Computed values

r2SCAN on r2SCAN+rVV10 geometries predicts that a C atom (in CH3; bonded to 3 H, and to 3 Mo of the surface) of reacted GaMe3 (split into C2H6Ga (on O) and CH3 (on Mo)) on Mo(110), with half a layer of O in threefold hollows (2×1) (coverage 0.89 per nm²) (remark: other products may be lower) has a Bader charge of C (ground state) of -0.55 e, a Bader charge of C (with the core hole, counting its charge) of -1.25 e and an adsorbate's gain of Bader electrons with the core hole (which overstates the charge transfer) of 0.56.

r2SCAN on r2SCAN+rVV10 geometries gives a C atom (bonded to 2 H and 2 C; one of 2 alike) of intact adsorbed BuSH on adsorbate-free (111) surface of CoSi₂ with Si/Co/Si as its top three atomic layers (adsorbate coverage of 0.91 per nm²) a Bader charge of C (ground state) of 0.12 e and a range of the initial-state C 1s shifts over the like atoms (highest less lowest) of 0.35 eV.

r2SCAN on r2SCAN+rVV10 geometries gives a C atom (bonded to H, 2 C and Ni; one of 8 alike) of intact adsorbed NiCp2 on bare NiSi(010), in the setting Pnma, whose b is the shortest axis (coverage 0.89 per nm²) (remark: the thin slab distorts; the surface is metastable, as it has a lower form; partly dissociated, with a bond stretched by over 18%) a Bader charge of C (ground state) of -0.12 e and a range of the initial-state C 1s shifts over the like atoms (highest less lowest) of 0.60 eV.

r2SCAN on r2SCAN+rVV10 geometries gives a C atom (in C5H7O2; bonded to O and 2 C, and to N of the surface; one of 2 alike) of reacted acetylacetone (enol) (split into C5H7O2 (on N and Si) and H (on N)) on pristine (0001) facet of β-phase Si₃N₄ (adsorbate coverage of 0.67 per nm²) (remark: the surface is metastable, as it has a lower form; other products may be lower) a Bader charge of C (ground state) of 0.79 e, a Bader charge of C (with the core hole, counting its charge) of -0.24 e, an adsorbate's gain of Bader electrons with the core hole (which overstates the charge transfer) of 0.71 and a range of the initial-state C 1s shifts over the like atoms (highest less lowest) of 0.09 eV.

r2SCAN on r2SCAN+rVV10 geometries predicts that a C atom (bonded to O and 2 C) of intact adsorbed acetone on Ir(111) surface with a 1/4 ML (2×2) oxygen overlayer in fcc hollow sites (adsorbate coverage of 0.98 per nm²) has a Bader charge of C (ground state) of 0.88 e, a Bader charge of C (with the core hole, counting its charge) of -0.23 e and an adsorbate's gain of Bader electrons with the core hole (which overstates the charge transfer) of 0.98.

r2SCAN on r2SCAN+rVV10 geometries predicts that a C atom (in C6H6N; bonded to H and 2 C, and to Cu of the surface) of the adsorbed product of the step aniline → NHPh* + H* (aniline dissociates at a bond to H) on bare Cu(111) (coverage 1.14 per nm²) (remark: the product may have lower forms) has a Bader charge of C (ground state) of -0.06 e, a Bader charge of C (with the core hole, counting its charge) of -1.28 e and an adsorbate's gain of Bader electrons with the core hole (which overstates the charge transfer) of 0.61.

r2SCAN on r2SCAN+rVV10 geometries predicts that a C atom (bonded to 2 H and 2 C; C-C 1.53 to 1.54 Å) of intact adsorbed BuPO3H2 on surface-hydroxylated m-HfO₂(1̄11) (2.3 OH_t and 2.3 OH_br per nm²) (adsorbate coverage of 0.76 per nm²) (remark: at best metastable, as a reacted form is lower) has a Bader charge of C (ground state) of 0.03 e, a Bader charge of C (with the core hole, counting its charge) of -1.03 e and an adsorbate's gain of Bader electrons with the core hole (which overstates the charge transfer) of 0.09.

r2SCAN on r2SCAN+rVV10 geometries predicts that a C atom (in a molecule with no bond to the surface; bonded to H, 2 C and Hf; one of 10 alike) of intact adsorbed HfCp2Me2 on amorphous SiO2 with 4.1 OH per nm² (coverage 0.69 per nm²) (remark: one small patch, and a learned potential made the glass; the surface is metastable, as it has a lower form) has a Bader charge of C (ground state) of -0.13 e, a Bader charge of C (with the core hole, counting its charge) of -1.26 e, an adsorbate's gain of Bader electrons with the core hole (which overstates the charge transfer) of 0.05 and a range of the initial-state C 1s shifts over the like atoms (highest less lowest) of 0.41 eV.